Computed values

rev-vdW-DF2 run on MoSTe (C2/m) finished: calculated band gap = 0.0 eV
HSE06 run on Ga5N2P2As (R3m) finished: density of states within about 0.2 eV of the Fermi level = 0.040 states/eV per atom
PBEsol run on costibite CoSbS (Pmn21) finished: lowest optical phonon at the zone centre (negative if imaginary) = 118.7 cm⁻¹
HSE06 run on niobium platinum silicide NbPtSi (P4/nmm) finished: bulk modulus = 234 GPa
PBEsol run on calcium ruthenium hydride Ca2RuH6 (Fm-3m) finished: mean electronic relative permittivity = 4.837, long-wavelength refractive index (mean over directions) = 2.199, birefringence (extraordinary less ordinary index) = 0.000
HSE06 run on B2 ruthenium aluminide, +0.75% (110) biaxial strain finished: lowest optical phonon at the zone centre (negative if imaginary) = 301.5 cm⁻¹
PBEsol run on BaLaCa2Pt intermetallic (P4/mmm), lattice fixed to that of BaSrCa2Pt finished: resistivity at 300 K = 48 μΩ cm
r2SCAN run on lutetium platinum phosphide LuPtP (P-6m2) finished: volume = 18 Å³/atom